the reaction Me-amd* → CH3CNCH3* + CH3N* on Al/Cu-terminated η2-CuAl(001) (axes b < c < a), Me-amd: N,N'-dimethylacetamidinate; harmonic transition-state theory on r2SCAN+rVV10//rev-vdW-DF2 (remark: the same calculation in rev-vdW-DF2 missed its lab check on barriers; a much lower path may exist); log10 of the forward rate constant in s⁻¹ (200 °C): -1.9; log10 of the forward rate constant in s⁻¹ (300 °C): 0.6; log10 of the forward rate constant in s⁻¹ (400 °C): 2.4; log10 of the backward rate constant in s⁻¹ (300 °C, per site at unit coverages): 5.1
O vacancy near the amorphous ZrO2/amorphous SiO2 interface, site in the amorphous SiO2 film, 1.4 Å off interface 2, bonds to 2 silicon and 1 zirconium; TASK (remark: one site in one model; shallow levels aren't counted); stable charge with the Fermi level at the VBM of amorphous ZrO2: 2 e; stable charge with the Fermi level at the CBM of amorphous ZrO2: -1 e
amorphous In-Ga oxide (In:Ga = 2:1), O atom (bonded to 1 In and 2 Ga; 2.95 Å from the defect) at interstitial H (charge +1; as a hydroxyl; nearest metals Ga at 2.2 Å, Ga at 2.5 Å, In at 2.7 Å, In at 2.8 Å and Ga at 2.8 Å); r2SCAN (remark: not checked against measurements; a learned potential made the glass; without the cell's charged background, about 0.2 eV higher per unit of positive charge; with the core hole its sign may differ); initial-state O 1s binding-energy shift (relative to its element's mean in the defect-free film): 0.42 eV; initial-state O 1s binding-energy shift (relative to the same atom without the defect): 0.14 eV
cubic BN [F-43m], complex of Be at the B position and a vacant N site, charge +2, atom: N with 3 B at 1.52 to 1.57 Å and 1 Be at 1.58 Å, 1.6 Å from the defect; HSE06 ΔSCF on r2SCAN geometries (remark: such values missed their lab check); core-level N 1s binding-energy shift (relative to the perfect crystal): 0.33 eV
isolated Ti adatom on a freestanding 2H-phase WSe2 monolayer biaxially stretched by 2%; r2SCAN+rVV10 (remark: such values missed their lab check); transition level above valence band (+2/+1): -0.15 eV; transition level below conduction band (+2/+1): 1.61 eV; transition level relative to the vacuum level (+2/+1): -5.59 eV; transition level above valence band (+1/0): 0.05 eV; transition level below conduction band (+1/0): 1.41 eV; transition level relative to the vacuum level (+1/0): -5.39 eV
gallium nitride GaN, complex of Cd at the Ga position and Zn at the Ga position, lowest-energy configuration for each charge state; r2SCAN (remark: the pair may not be bound; its two charges lie on unlike sites or axes; not checked against measurements); transition level above valence band (-1/-2): 0.98 eV; pressure coefficient of the transition level's height above the valence band (-1/-2): 7 meV/GPa; pressure coefficient of the transition level's depth below the conduction band (-1/-2): 29 meV/GPa
intermediate of the gas-phase protolysis Ru(CH2CHCH2)2(cod) + HCl → Ru(CH2CHCH2)(cod)Cl + CH3CHCH2, singlet, whose only reacting bonds are the old Ru-C and the new H-C; cod: 1,5-cyclooctadiene; PBE0-D3(BJ)//ωB97X-D3(BJ) (remark: not checked against measurements); enthalpy at 298 K relative to the separated reactants: 57.9 kJ/mol
gas-phase dissociative electron attachment e⁻ + La(OH)(OiPr)2 → La(OiPr)2 + OH⁻; B2GP-PLYP-D3(BJ)//ωB97X-D3(BJ) (remark: not checked against measurements); thermochemical threshold energy at 0 K: 3.32 eV
gaseous SnMeBr, name: bromo(methyl)tin; G0W0@ωB97X-D3(BJ)//ωB97X-D3(BJ) (remark: not checked against measurements); binding energy of occupied level 2 (counted from the highest, with levels of like energy grouped): 10.5 eV; binding energy of occupied level 3 (counted from the highest, with levels of like energy grouped): 11.1 eV; binding energy of occupied level 4 (counted from the highest, with levels of like energy grouped): 14.2 eV; binding energy of occupied level 5 (counted from the highest, with levels of like energy grouped): 15.0 eV; binding energy of occupied level 6 (counted from the highest, with levels of like energy grouped): 22.2 eV; binding energy of occupied level 7 (counted from the highest, with levels of like energy grouped): 23.3 eV
α-cristobalite SiO2(101) with 4.9 single silanols per nm², band of the Hf-N stretch of N bonded to two C and Hf (mixed with the skeletal bend at N bonded to two C and Hf; the lower in wavenumber of 2 such; one mode per cell) at the reacting site after the step O-H* + HfCp(NMe2)3 → O-Hf(C5H5)(NMe2)2* + HNMe2, 1.6 nm² cell; PBEsol (remark: the product may have lower forms); mean length of the stretching bonds: 2.143 Å
interstitial Ni in amorphous As2Se3, energetically preferred site of each cell, arithmetic mean over cells; HSE06 on r2SCAN geometries (remark: not checked against measurements; a learned potential made the glass; the guest binds to a flaw of the glass in some cells; this method may prefer other sites; charge or spin leaves the guest in some cells; an electronic state is unsure); transition level above valence band (+3/+2): 0.18 eV
interstitial O near the SiO2/4H-SiC interfaces on both polar faces (model 3), 5.6 Å into the 4H-SiC from interface 1, the Si face, (0001), of 4H-SiC against SiO2, bonded to 1 C + 2 Si at charge +2, bonded to 4 Si at charge -2, Fermi level at the VBM of 4H-SiC, against O2 molecules; HSE06 (remark: one site in one model; not checked against measurements); formation energy (charge 0): 0.94 eV
Si(111) surface with each topmost Si atom bonded to one H atom, etch step (*Si)2SiI2 → the surface without it + SiI2(g) (SiI2 leaving; once the site has reacted with 1 HI), periodic slab with a lateral area of 1.15 nm²; HSE06-D3(BJ)//r2SCAN+rVV10 (remark: its k-points omit Γ, so the gap may be too wide); calculated gap of the thin slab with its surface states (before the step): 1.89 eV; highest occupied level of the slab (before the step, relative to vacuum): -5.61 eV; lowest unoccupied level of the slab (before the step, relative to vacuum): -3.72 eV; calculated gap of the thin slab with its surface states (after the step, with any gaseous product gone): 1.08 eV; highest occupied level of the slab (after the step, with any gaseous product gone, relative to vacuum): -5.20 eV; lowest unoccupied level of the slab (after the step, with any gaseous product gone, relative to vacuum): -4.11 eV
quartz-type GeO2, complex of Hf at the Ge position and P at the Ge position, charge 0, spin 1/2, about C1 symmetry, nucleus: O with 2 Ge at 1.73 to 1.77 Å, 1.77 Å from the atom with the most spin; HSE06 (remark: this charge is never the stable one); net p spin on the atom (in its PAW sphere): 0.057 electrons
La-doped rocksalt ZnO with La on 12.5% of cation sites and charge-compensating cation vacancies on 6.25%, fully relaxed, single Zn39La6O48 SQS; r2SCAN+rVV10; volume per cation site: 21.21 Å³
B1 PbSe, H at the Se position; HSE06 + a hydrogenic model with r2SCAN's band mass (remark: spin-orbit coupling matters here, and is left out; this method missed its lab check); transition level above valence band (+1/0): 0.72 eV; transition level below conduction band (+1/0): 0.00 eV
orthorhombic hafnium oxide HfO2 [Pca2_1], N at the O position, at the O site with 3 Hf neighbors (average distance 2.10 Å), spin moment 1 μB in the 0 charge state and 0 μB in the -1 charge state, with the -1 charge state in a metastable structure; r2SCAN; mass-weighted displacement ΔQ between the charge states (0/-1): 2.88 amu^½ Å; largest displacement of an atom between the charge states (0/-1): 0.13 Å
acac adlayer on the Al-terminated (100) surface of NiAl, 1.0 nm² cell, acac: acetylacetonate; rev-vdW-DF2 (remark: not checked against measurements); mean formation energy per adsorbate (1.0 per nm², against CH4(g), H2O(g) and H2(g)): 1.75 eV; mean formation energy per adsorbate (2.0 per nm², against CH4(g), H2O(g) and H2(g)): 1.83 eV; mean formation energy per adsorbate (3.0 per nm², against CH4(g), H2O(g) and H2(g)): 2.01 eV; mean formation energy per adsorbate (4.0 per nm², against CH4(g), H2O(g) and H2(g)): 2.81 eV
bixbyite In2O3 [Ia-3], complex of W at the In position and Zn at the In position, q = +2, 6-fold coordinated In site, host In–O bond lengths 2.13–2.23 Å; r2SCAN (remark: such values missed their lab check); initial-state O 1s binding-energy shift from the perfect crystal (one atom 1.3 Å from the defect's centre): 1.74 eV; initial-state O 1s binding-energy shift from the perfect crystal (one atom 1.6 Å from the defect's centre): 1.07 eV; initial-state O 1s binding-energy shift from the perfect crystal (one atom 2.5 Å from the defect's centre): 1.62 eV; initial-state O 1s binding-energy shift from the perfect crystal (one atom 2.6 Å from the defect's centre): 0.56 eV; initial-state O 1s binding-energy shift from the perfect crystal (one atom 2.7 Å from the defect's centre): 0.57 eV; initial-state O 1s binding-energy shift from the perfect crystal (one atom 2.9 Å from the defect's centre): 0.59 eV
free-standing HfO2 slab (parent phase: tetragonal P42/nmc, orientation: (101), cation layers: 6), 1 Ba on Hf sites and 1 O vacancy per 45 Å² cell, dopants in the innermost layers, clean surfaces, indices of the 3.6 × 3.6 × 5.2 Å bulk cell; one-shot HSE06 on r2SCAN+rVV10 orbitals and geometries (remark: not checked against measurements; includes the doped film's leaving its phase; the k-mesh can miss a band edge); electron affinity (face with the higher vacuum level): 2.23 eV
reaction HCOOH* → HCO* + OH* on Ir(211) precovered with 1.6 (EtCp) per nm², simulation cell of 1.82 nm² in the surface plane; RPBE//rev-vdW-DF2 (remark: the clean surface's cell may differ in width); energy of the transition state less that on the clean surface, both relative to the gas: 0.33 eV
Ti substituting for Si at the (211) twin boundary in C11b MoSi2, one solute atom per 0.85 nm²; RPBE (remark: not checked against measurements); Rice-Wang change in the work of separation per solute atom (negative if embrittling) (solute at its most stable site on either fracture surface): 0.86 eV
bare Pd(111) slab, surface Pd atom (bonded to H and 9 Pd, and to Si of the adsorbate; 0.1 Å above the adsorbate-free surface's top heavy atom; one of 2 alike) beside the adsorbed product of the step SiH4 → SiH3* + H*, surface concentration Γ = 0.95 nm⁻²; RPBE ΔSCF on r2SCAN+rVV10 geometries (remark: its lab check passed, but had no case like this; the product may have lower forms); core-level Pd 3d5/2 binding energy (from the Fermi level, calibrated to one measured line): 335.96 eV; core-level Pd 3d5/2 binding-energy shift (relative to the substrate's own line): 0.87 eV
the gas-phase dissociative electron attachment e⁻ + TaCl3(OiPr)2 → TaCl2(OiPr)2⁻ + Cl; ωB97M-V//ωB97X-D3(BJ) (remark: not checked against measurements); thermochemical threshold energy at 0 K: 2.84 eV